First-principles data

| Formula | Space group | System | Functional | E_vac (least electronegative species) [eV] | net magnetic moment of the vacancy supercell relative to the pristine supercell [Bohr magnetons] |
|---|---|---|---|---|---|
| tantalum heminitride | P-3m1, #164 | neutral tantalum vacancy | r2SCAN | 1.95 | 0.00 |
| N7 Ti9 | C2/m, #12 | neutral titanium vacancy | r2SCAN | 2.83 | 0.00 |